DFT results

Task: estimate the r2SCAN+U result for Ni3(AsO4)2 (space group P-1, No. 2).
Answer: rms vibrational amplitude of O in the a direction at 298 K 0.077 angstrom, root mean square displacement (RMSD) of O along the crystallographic b axis at 298 K 0.077 angstrom and rms displacement of O along c at 298 K 0.084 angstrom

Task: estimate the DFT-r2SCAN result for Li4Ca2MgSi2N6 (space group C2/m, No. 12).
Answer: rms vibrational amplitude of Mg in the a direction at 298 K 0.142 angstrom, root mean square displacement (RMSD) of Mg along the crystallographic b axis at 298 K 0.069 angstrom, rms displacement of Mg along c at 298 K 0.140 angstrom, rms vibrational amplitude of Si in the a direction at 298 K 0.063 angstrom, root mean square displacement (RMSD) of Si along the crystallographic b axis at 298 K 0.057 angstrom and rms displacement of Si along c at 298 K 0.058 angstrom

Q: What does DFT-r2SCAN give for Na2PtSe2 (space group Cmc2_1, No. 36)?
A: The rms vibrational amplitude of Se in the a direction at 298 K is 0.096 angstrom, the root mean square displacement (RMSD) of Se along the crystallographic b axis at 298 K is 0.121 angstrom and the rms displacement of Se along c at 298 K is 0.106 angstrom.

Task: estimate the DFT-r2SCAN result for Nb2RuB2 (space group P4/mnc, No. 128).
Answer: rms displacement of Nb along c at 298 K 0.054 angstrom, r.m.s. amplitude of thermal vibration of Nb transverse to the c-axis at T = 298 K 0.051 angstrom, rms displacement of Ru along c at 298 K 0.058 angstrom, r.m.s. amplitude of thermal vibration of Ru transverse to the c-axis at T = 298 K 0.051 angstrom, rms displacement of B along c at 298 K 0.065 angstrom and r.m.s. amplitude of thermal vibration of B transverse to the c-axis at T = 298 K 0.066 angstrom